[transition-state theory on HSE06-D3(BJ)//r²SCAN+rVV10] a-SiO2 with a surface OH coverage of 4.1 per nm², pentanenitrile adsorbed, 1.45 nm² cell (remark: not checked against measurements; one patch of a glass that a learned potential made; the slab has a lower form): Arrhenius activation energy of molecular desorption at 250 °C = 1.22 eV, log10 k_des (k_des in s⁻¹) for desorption of the intact molecule at 150 °C = 3.7, log10 k_des (k_des in s⁻¹) for desorption of the intact molecule at 250 °C = 6.5, log10 k_des (k_des in s⁻¹) for desorption of the intact molecule at 350 °C = 8.3, log10 k_des (k_des in s⁻¹) for desorption of the intact molecule at 450 °C = 9.7
[r²SCAN+rVV10] Si2Cl6 on the AlN(0001) surface with 3/4 ML NH2 and 1/4 ML NH3 on the top Al atoms, coverage 1.00 per nm², reacted: split into Si2NH2Cl5 (with NH2 from the surface, unbound) and Cl (on Al), 1 Si-Cl bond opened (remark: not checked against measurements; the slab has an unscreened polarization field; other products may be lower): ΔE_ads, reactive, from the gas phase (exothermic < 0) = -1.46 eV
[HSE] 4H-CSi (P63mc, no. 186), Cu(Si) center, in its lowest form at each charge (remark: a doubtful electronic state; not checked against measurements): thermodynamic transition level ε(-1/-2) relative to the valence band maximum at a hydrostatic volumetric strain of -1.5% = 1.975 eV, thermodynamic transition level ε(-1/-2) relative to the valence band maximum at a hydrostatic volumetric strain of +1.5% = 1.932 eV, thermodynamic transition level ε(-1/-2) relative to the valence band maximum under -2% biaxial strain in the (001) plane = 2.014 eV, defect level E(-1/-2) − Ev in the most stable orientation, uniaxially stressed along [100] to -1% strain = 1.875 eV, defect level E(-1/-2) − Ev in the most stable orientation, uniaxially stressed along [100] to +1% strain = 1.852 eV
[rev-vdW-DF2] MoCl5 on Mo(110) with 5.3 preadsorbed NH per nm², 1.12 nm² cell (remark: the layer rearranges into a higher form than its reference, and a lower one may exist; an adsorbed state may be short-lived; it may split as it lands): shortest adsorbate-surface Mo-Mo bond length = 2.70 Å, shortest Cl-Mo distance (adsorbate Cl, surface Mo) = 2.48 Å, longest Mo-Cl bond length in the adsorbate = 2.86 Å
[HSE] O_i defect in amorphous In-Ga oxide, cation ratio In:Ga = 1:2, at a site where it rests at charge 0 as a peroxide ion, with O bonded to Ga at 1.88 Å, Ga at 2.12 Å, and O bonded to Ga at 2.00 Å, Ga at 2.01 Å (remark: a learned potential made the glass; not checked against measurements, and a related check on crystals missed; one site in one model; includes a lasting rearrangement of the glass): (0/2-) CTL above the VBM = 1.52 eV
[rev-vdW-DF2] CH2NH(ads) → CH2(ads) + NH(ads) on mixed-terminated (N/Ti) TiN(100) (remark: not checked against measurements): ΔrE for separately adsorbed species = 1.17 eV
[r²SCAN] amorphous mixed oxide of indium, gallium and zinc in the atomic proportions 1:1:2, O atom (bonded to 2 In, 1 Ga and 1 Zn; 3.05 Å from the defect) at an O vacancy holding two H (charge +2; as one H on metal and a hydroxyl; the missing O was bonded to 1 In, 1 Ga and 2 Zn; nearest metals In at 2.0 Å, Zn at 2.2 Å, Zn at 2.4 Å, Ga at 2.6 Å and Zn at 3.5 Å) (remark: such values missed their lab check; a learned potential made the glass; includes a lasting rearrangement of the glass): ¹⁷O QCC (C_Q) = -3.89 MHz, η (EFG) = 0.44
[ωB97M-V/SMD//B3LYP-D4] wet-etch step in which aqueous HF and H3O⁺ together break the Si-N bond of SiH(NH2)2-NHSiH3 (a cluster representing high-hydrogen-content nitride or polysilazane), 3 further explicit waters, etchant at 1 mol/L, its parts already together, associative path (remark: this method missed its lab check): third-intermediate (adduct) electronic energy relative to the reactants at infinite separation = -229.7 kJ/mol, electronic energy change from the isolated reactants to the fourth TS (cleavage of the silicon–nitrogen bond) = -204.5 kJ/mol, electronic energy of the post-reaction complex with respect to the separated reactants = -217.4 kJ/mol
[HSE] zinc-blende InP, Si(P) center, net spin 1 μB at charge 0 and 0 μB at charge -1: (0/-) CTL above the VBM = 0.19 eV, (0/-) CTL below the CBM = 1.16 eV; vs lab value: InP (F-43m): defect level above the valence band 31 meV (for Si, acceptor, approximate, deduced from luminescence)
[r²SCAN with HSE06 band edges + a polaron self-interaction correction] monoclinic HfO2 (P21/c), Y on Hf's site (remark: a charge may not be stable; this method missed its lab check on levels): zero-phonon transition energy for electron capture by the q = 0 defect = 4.93 eV, E_rel (e⁻ capture at q = 0) = 1.05 eV, average vibrational quantum for electron capture by a centre of charge 0 = 49 meV, lower limit of the Huang-Rhys parameter for electron capture at q = 0 = 21.2, classical barrier for nonradiative electron capture in the 0 charge state = 3.61 eV, emission FWHM at 300 K for electron capture in charge state 0 = 0.62 eV
[r²SCAN with semicore states] amorphous InGaZnO4, O atom (bonded to 1 Ga and 2 Zn at 1.82 to 1.98 Å), defect-free, quenched sample 1 (remark: such values missed their lab check; a learned potential made the glass): ¹⁷O QCC (C_Q) = 4.78 MHz
[PBE0-D3(BJ)//ωB97X-D3(BJ)] gas-phase ion-pair formation e⁻ + RuCp(CO) → Ru(CO)⁺ + Cp⁻ + e⁻ (remark: not checked against measurements): reaction threshold energy from thermochemistry at 0 K = 9.33 eV
[LC-ωPBE-D3(BJ)/SMD//B3LYP-D4] reaction in water in which HF, acting with acetic acid, cleaves the Si–O bond of a Si(OSiH3)2F-OSiH3 cluster used to model SiO2, 3 further explicit waters, etchant at 1 mol/L, its parts already together, associative path (remark: this method missed its lab check): effective activation Gibbs energy at 25 °C (maximum rise above the lowest preceding minimum, reactants included) = 47.8 kJ/mol, log₁₀(k_TST/s⁻¹) per bond (25 °C, [preassociated etchant] = 1 M) = 4.4
[ωB97M-V//ωB97X-D3(BJ)] the gas-phase dissociation AlH2(SH)⁻ → AlH(SH) + H⁻ (remark: not checked against measurements): D(0 K) = 3.17 eV
[HSE] complex of one oxygen vacancy and 2 chlorine atoms near the a-Al2O3/a-InGaZnO4 interface, 0.6 Å into the amorphous Al2O3 from interface 1 (remark: one site in one model): net spin moment of the cell at charge 0 = 0.00 μ_B
[r²SCAN + T-matrix and Boltzmann transport] periclase (MgO), Er(Mg) center, charge +1, no free-carrier scattering (remark: this method missed its lab check on dopants that give free carriers; the defect's scattering is probably a little low): κph (T = 300 K, n_def = 1 × 10¹⁷ cm⁻³) = 53.7 W/m-K, lattice thermal conductivity κL (300 K, 1e18 defects/cm³) = 53.4 W/m-K, lattice thermal conductivity κl (300 K, 1e19 defects/cm³) = 50.4 W/m-K, 300 K lattice thermal conductivity at a defect density of 1E20 cm-3 = 36.8 W/m-K, lattice thermal conductivity at 300 K for a defect concentration of 1 × 10²¹ cm⁻³ = 14.4 W/m-K